DFT results

formula	symmetry	functional	result
orthorhombic MnNaPaSe₄	Imma, No. 74	HSE06 hybrid DFT	calculated least direct gap 2.01 eV; calculated band gap with spin-orbit coupling 1.78 eV
NaTl2NpCl6	C2/m	r²SCAN+U	nearest neighbours (Np–Cl) 2.74 Å; nearest neighbours (Na–Cl) 2.76 Å; nearest neighbours (Tl–Cl) 3.23 Å
cubic BiCa₁₂Pd₆	Im3̄, No. 204	r2SCAN meta-GGA	electrons per atom (filled shells, Pd 4d) 9.7; band centre from the Fermi level (filled shells, Pd 4d) -2.86 eV; electrons per atom (filled shells, Bi 6s) 1.9; band centre from the Fermi level (filled shells, Bi 6s) -10.80 eV; electrons per atom (filled shells, Bi 6p) 4.9; band centre from the Fermi level (filled shells, Bi 6p) -2.32 eV
orthorhombic Na₂O₄Te	Pbcn, No. 60	r²SCAN shifted to the HSE06 gap	refractive index at 589 nm (along a) 1.71; refractive index at 589 nm (along b) 1.77; refractive index at 589 nm (along c) 1.80
monoclinic MgSrZn	P2₁/c, No. 14	r2SCAN meta-GGA	volume 28.0 Å³/atom
triclinic Br₆In₂TiTl	P1̄, No. 2	r²SCAN+U+rVV10	electron mass (at 9° from a) 1.9 m_e; electron mass (at 19° from [1−1−1]) 5.2 m_e; electron mass (at 19° from the normal to the ac plane) 8.7 m_e
trigonal BaMnO₆U	P312, No. 149	r²SCAN+U	nearest neighbours (Mn–O) 1.92 Å; nearest neighbours (U–O) 2.08 Å; nearest neighbours (Ba–O) 2.70 Å
monoclinic Bi₄Sr₃Zn₂	C2/m, No. 12	r²SCAN+rVV10	states at the Fermi level 0.45 per eV per atom